Formula	Case	Method	Remark	Result
amorphous SiO2 bearing 2.1 trimethylsiloxy groups and 2.1 OH groups per nm²	etch step (*O)3Si(OH) + HF(g) → (*O)3SiF + H2O(g) (HF replacing OH), at the Si that starts bonded to O at 1.60, O at 1.61, O at 1.62 and O at 1.65 Å, whose 1.62 Å bond breaks, 1.45 nm² cell	transition-state theory on HSE06-D3(BJ)//r²SCAN+rVV10	r2SCAN+rVV10 missed its lab check on barriers; one patch of a glass that a learned potential made; one site of one small amorphous model	log10 of the rate of crossing the barrier in s⁻¹ (from the gas at 1 Torr, per free site, 25 °C) -10.0; log10 of the rate of crossing the barrier in s⁻¹ (from the gas at 1 Torr, per free site, 250 °C) -4.8; log10 of the rate of crossing the barrier in s⁻¹ (from the gas at 1 Torr, per free site, 600 °C) -2.0; log10 of the rate constant of crossing the barrier in s⁻¹ (from the adsorbed state, 25 °C) -6.9; log10 of the rate constant of crossing the barrier in s⁻¹ (from the adsorbed state, 250 °C) 1.2; log10 of the rate constant of crossing the barrier in s⁻¹ (from the adsorbed state, 600 °C) 5.5
Si(100)-(2×1):F with one F per dimer atom	etch step (*Si)2(*SiF)SiF + CF2(g) → (*Si)2SiF-CF2-*SiF (CF2 inserting into the Si-Si dimer bond), 1.18 nm² cell	transition-state theory on RPBE//r²SCAN+rVV10	r2SCAN+rVV10 missed its lab check on barriers; a barrierless path may exist	log10 of the rate of crossing the barrier in s⁻¹ (from the gas at 1 Torr, per free site, 25 °C) -6.9; log10 of the rate of crossing the barrier in s⁻¹ (from the gas at 1 Torr, per free site, 250 °C) -3.2; log10 of the rate of crossing the barrier in s⁻¹ (from the gas at 1 Torr, per free site, 600 °C) -1.0